Within PBEsol, a neutral carbon vacancy (V$_\text{C}$) in LaBC in No. 107 (cell size N$_{atoms}$ = 24) is found to have a density of states within about 0.4 eV of the Fermi level of 0.427 states/eV per atom.
A substitutional carbon impurity at the nitrogen site (C$_\text{N}$) (next to 4 Hf and 2 Ti) in Hf$_2$ZrTiN$_4$ in No. 47 (1-in-16 replacement) was studied in MACE-MPA-0 (machine-learned potential), where its substitution energy equals 1.24 eV.